According to r²SCAN+rVV10 and r²SCAN, MgGa2Se4 (R-3m) has a vibrational frequency with the highest IR intensity of 194 1/cm, an intensity of the strongest infrared line of 662 km/mol, a total infrared intensity of 1631 km/mol and a frequency of the highest polar LO mode of 338 1/cm.